{"compound": "RbNaCdO2", "space_group": "C2/c", "method": "DFT (LDA)", "conduction-band effective mass [m0]": 0.27}
{"compound": "monoclinic BiSbS3", "space_group": "No. 12", "method": "EV93", "conduction-band effective mass [m0]": 0.28}
{"compound": "triclinic Li3Hg2In3Se3S5", "space_group": "No. 1", "method": "DFT (PBEsol)", "conduction-band effective mass [m0]": 0.17}
{"compound": "Ga2Al3PAs4", "space_group": "Imm2", "method": "DFT (r2SCAN)", "conduction-band effective mass [m0]": 0.18}
{"compound": "Al2SeSTe", "space_group": "Cc", "method": "WC", "remark": "doubtful", "conduction-band effective mass [m0]": 0.43}
{"compound": "tetragonal SrBiSe2F", "space_group": "No. 129", "system": "sheet, 2-layer", "method": "r2SCAN+D3(BJ)", "conduction-band effective mass [m0]": 0.10}
{"compound": "orthorhombic Sn2GeSiO8", "space_group": "No. 44", "method": "DFT (PBEsol)", "conduction-band effective mass [m0]": 0.24}
{"compound": "tetragonal Cs2TeCl4Br2", "space_group": "No. 139", "method": "DFT (PBEsol)", "conduction-band effective mass [m0]": 0.52}